Simulation summary

At the HSE06@PBE level, LiBSiO4 (space group I-4, no. 82) (+1.6% (001) biaxial strain, out-of-plane dimension fixed) shows a calculated smallest direct gap of 8.727 eV.